Simulation summary

compound; space group; system; method; DOS within ~0.2 eV of E_F [states/eV per atom]
SrCaAg; I4mm, no. 107; (110) surface, 10.7-Å-thick slab; SCAN; 0.869
Zr4PtCu; P4/mmm; (110) surface, 9.3 Å film; GGA-PBEsol; 1.032